First-principles data

Within phonons alone in r²SCAN, at 300 K, YCu$_2$Si$_2$ [I4/mmm] is found to have an electron MFP at 300 K from r²SCAN of 17.7 nm.
CoNiBeSi2 [P3m1] was studied in phonons alone in r²SCAN, at 300 K, where its electron MFP at 300 K from r²SCAN equals 22.2 nm.
Within phonons alone in r²SCAN, at 300 K, LiPt$_2$Ag$_2$ [R-3m] is found to have an electron MFP at 300 K from r²SCAN of 27.0 nm.
Within phonons alone in r²SCAN, at 300 K, LiRh$_2$As [Fm-3m] is found to have an electron MFP at 300 K from r²SCAN of 16.2 nm.
LaCo$_2$NiB$_2$ [Cmmm] was studied in phonons alone in r²SCAN, at 300 K, where its electron MFP at 300 K from r²SCAN equals 10.4 nm.
KPb2 [P63/mmc] was studied in phonons alone in r²SCAN, at 300 K, where its electron MFP at 300 K from r²SCAN equals 4.3 nm.
Within phonons alone in r²SCAN, at 300 K, ZrZnGa2 [P4/mmm] is found to have an electron MFP at 300 K from r²SCAN of 18.9 nm.
Within phonons alone in r²SCAN, at 300 K, HoScB$_4$ [P6/mmm] is found to have an electron MFP at 300 K from r²SCAN of 10.7 nm.
Within phonons alone in r²SCAN, at 300 K, Ti$_2$SiAsTe$_2$ [P-4m2] is found to have an electron MFP at 300 K from r²SCAN of 12.6 nm.
Within phonons alone in r²SCAN, at 300 K, Zr$_2$ZnGa$_3$Al$_2$ [I4mm] is found to have an electron MFP at 300 K from r²SCAN of 15.8 nm.
LaPt [Cmcm] was studied in phonons alone in r²SCAN, at 300 K, where its electron MFP at 300 K from r²SCAN equals 6.5 nm.
Within phonons alone in r²SCAN, at 300 K, ScNi [Pm-3m] is found to have an electron MFP at 300 K from r²SCAN of 8.9 nm.
Within phonons alone in r²SCAN, at 300 K, AcThP$_2$ [R-3m] is found to have an electron MFP at 300 K from r²SCAN of 11.2 nm.
YbNiZnSi$_2$ [I-4m2] was studied in phonons alone in r²SCAN, at 300 K, where its electron MFP at 300 K from r²SCAN equals 13.3 nm.
Within phonons alone in r²SCAN, at 300 K, Li$_2$CuH [R-3m] is found to have an electron MFP at 300 K from r²SCAN of 11.6 nm.
Within phonons alone in r²SCAN, at 300 K, TiP-type ZrAs is found to have an electron MFP at 300 K from r²SCAN of 7.7 nm.
Within phonons alone in r²SCAN, at 300 K, ThPdAl [P-62m] is found to have an electron MFP at 300 K from r²SCAN of 5.9 nm.
Within phonons alone in r²SCAN, at 300 K, Zr$_2$SiTe$_2$ [R-3m] is found to have an electron MFP at 300 K from r²SCAN of 11.5 nm.
Within phonons alone in r²SCAN, at 300 K, half-Heusler MgPtSn is found to have an electron MFP at 300 K from r²SCAN of 14.2 nm.
LiMgPdAl [F-43m] was studied in phonons alone in r²SCAN, at 300 K, where its electron MFP at 300 K from r²SCAN equals 16.7 nm.
LaPtSi$_3$ [I4mm] was studied in phonons alone in r²SCAN, at 300 K, where its electron MFP at 300 K from r²SCAN equals 9.5 nm.
Within phonons alone in r²SCAN, at 300 K, RbRh2P2 [I4/mmm] is found to have an electron MFP at 300 K from r²SCAN of 12.8 nm.
C15 Laves phase BaPd$_2$ [Fd-3m] was studied in phonons alone in r²SCAN, at 300 K, where its electron MFP at 300 K from r²SCAN equals 23.6 nm.
Nb$_4$AlGeC$_2$ [P-6m2] was studied in phonons alone in r²SCAN, at 300 K, where its electron MFP at 300 K from r²SCAN equals 9.3 nm.